Computed values

[r²SCAN] NZP-type BaTi4(PO4)6: formation energy = -2.85 eV/atom
[r²SCAN] Y3Ga0.25Al0.75C (Pm-3m), random mixed crystal: volume = 23.2 Å³/atom